monoclinic TaFeSr2O6 in C2/m, No. 12, (11-1) facet by band alignment (HSE06, as a correction to r²SCAN+rVV10) (remark: from the mean of two faces 2.4 eV apart; about 0.5 eV more on a face of like energy) => limiting barrier from InP by HSE06 0.23 eV
wurtzite-stannite CdCu2SiS4, (010) facet by band alignment (HSE06, as a correction to r²SCAN+rVV10) => limiting barrier from InP by HSE06 0.32 eV, barrier for holes from InP by HSE06 at the most stable face 0.32 eV, barrier for electrons from InP by HSE06 at the most stable face 0.65 eV
monoclinic NbNaO2F2 in P2_1/c, No. 14, (100) facet by band alignment (HSE06, as a correction to r²SCAN+rVV10) => limiting barrier from InP by HSE06 0.96 eV, barrier for holes from InP by HSE06 at the most stable face 2.67 eV, barrier for electrons from InP by HSE06 at the most stable face 0.96 eV
CsGdZnTe3 in Cmcm, (010) surface by band alignment (HSE06, as a correction to r²SCAN+rVV10) => limiting barrier from InP by HSE06 -2.44 eV, barrier for holes from InP by HSE06 at the most stable face -2.44 eV, barrier for electrons from InP by HSE06 at the most stable face 3.06 eV
MgIn2GeN4 in I-42m, (110) surface by band alignment (HSE06, as a correction to r²SCAN+rVV10) => limiting barrier from InP by HSE06 -0.05 eV, barrier for holes from InP by HSE06 at the most stable face 0.50 eV, barrier for electrons from InP by HSE06 at the most stable face -0.05 eV
thortveitite (scandium disilicate) in C2/m, No. 12, (110) facet by band alignment (HSE06, as a correction to r²SCAN+rVV10) => limiting barrier from InP by HSE06 1.88 eV, barrier for holes from InP by HSE06 at the most stable face 3.12 eV, barrier for electrons from InP by HSE06 at the most stable face 1.88 eV
monoclinic Bi2AsS2 in C2/m, No. 12, (20-1) facet by band alignment (HSE06, as a correction to r²SCAN+rVV10) => limiting barrier from InP by HSE06 -1.32 eV, barrier for holes from InP by HSE06 at the most stable face -1.32 eV, barrier for electrons from InP by HSE06 at the most stable face 0.51 eV
Ba2CdSe3 in Pnma, (001) surface by band alignment (HSE06, as a correction to r²SCAN+rVV10) (remark: from the mean of two faces 1.1 eV apart) => limiting barrier from InP by HSE06 -0.33 eV, barrier for holes from InP by HSE06 at the most stable face -0.33 eV, barrier for electrons from InP by HSE06 at the most stable face 1.49 eV
orthorhombic CoC2N4H2 (cobalt hydrogencyanamide) in Pnnm, No. 58, (101) facet by band alignment (HSE06, as a correction to r²SCAN+rVV10) (remark: the crystal distorts in a learned potential) => limiting barrier from InP by HSE06 0.34 eV, barrier for holes from InP by HSE06 at the most stable face 0.34 eV, barrier for electrons from InP by HSE06 at the most stable face 1.49 eV
monoclinic Ta4HfBa3O15 in Pc, No. 7, (010) facet by band alignment (HSE06, as a correction to r²SCAN+rVV10) (remark: a learned potential puts a cut that couldn't be used 0.12 J/m² lower) => limiting barrier from InP by HSE06 1.16 eV, barrier for holes from InP by HSE06 at the most stable face 1.16 eV, barrier for electrons from InP by HSE06 at the most stable face 1.26 eV
monoclinic RuNdSr2O6 in C2/m, No. 12, (11-1) facet by band alignment (HSE06, as a correction to r²SCAN+rVV10) (remark: from the mean of two faces 0.7 eV apart; about 1.0 eV more on a face of like energy) => limiting barrier from InP by HSE06 -0.59 eV
Cd4Al6O12Te in I-43m, (100) surface by band alignment (HSE06, as a correction to r²SCAN+rVV10) (remark: a learned potential puts a cut that couldn't be used 0.65 J/m² lower) => limiting barrier from InP by HSE06 -0.21 eV, barrier for holes from InP by HSE06 at the most stable face 2.71 eV, barrier for electrons from InP by HSE06 at the most stable face -0.21 eV